DFT results

[vdW-DF-C09] ZrHg3 in Pm-3m: density of states within about 0.2 eV of the Fermi energy = 0.766 states/eV per atom, average Fermi velocity = 3.919 10⁵ m/s
[DFT (r2SCAN)] SrFe2TiO6 in P4/mmm: heat of formation = -1.98 eV per atom
[DFT (r2SCAN)] 4H-germanium carbide, +1% biaxial strain in the (0001) plane: a = 3.259 angstrom, lattice parameter c = 10.56 angstrom, mass density = 5.786 g/cm3, avg. NN distance rNN = 1.986 angstrom, shortest C nearest-neighbour distance = 1.980 angstrom, longest C bond length in the first coordination shell = 1.993 angstrom
[DFT (r2SCAN)] Ta3Ge2Si4 in C2: density of states within about 0.2 eV of the Fermi energy = 0.341 states/eV per atom
[DFT (PBE)] HfSnSe2S2, two-dimensional (2D) nanosheet: a = 3.718 angstrom, unit-cell edge length b = 6.608 angstrom, avg. NN distance rNN = 2.586 angstrom, vertical distance between the top and bottom atoms = 3.087 angstrom, shortest Hf nearest-neighbour distance = 2.498 angstrom, longest Hf bond length in the first coordination shell = 2.775 angstrom
[r2SCAN+D3(BJ)] Sn2ZnO3 in P4/nmm, at 1 GPa: a = 3.848 angstrom, lattice parameter c = 13.29 angstrom, mass density = 5.920 g/cm3, avg. NN distance rNN = 2.145 angstrom, shortest Zn nearest-neighbour distance = 1.978 angstrom, longest Zn bond length in the first coordination shell = 1.978 angstrom
[DFT (PBEsol)] TiTa3Nb2C3 in Cm, -1% biaxial strain in the (001) plane: density of states within about 0.2 eV of the Fermi energy = 0.296 states/eV per atom, strain energy = 3.747 meV/atom, average in-plane stress (tensile positive) = -4.407 GPa
[DFT (PBE)] CsCl-type zirconium cobalt: mass density = 7.651 g/cm3, avg. NN distance rNN = 2.766 angstrom, a = 3.194 angstrom, avg. NN distance at the Co site (8 neighbors) = 2.766 angstrom [observed: density = 7.7 g/cm³, a = 3.181 Å (CsCl type)]
[DFT (PBEsol)] CoCuSi2As2 in R3m: density of states within about 0.2 eV of the Fermi energy = 0.552 states/eV per atom
[DFT (PBEsol)] ordered InGa0.5Al0.5Se3 in P-6m2: lowest optical phonon frequency at Γ (imaginary shown as negative) = -119.1 cm^-1
[HSE06@PBE] ordered Cd0.5Zn0.5In2O4 in F-43m: theoretical band-gap energy = 2.65 eV
[optB88-vdW] Cs2PtC2 in P-3m1: theoretical minimum direct band gap = 1.252 eV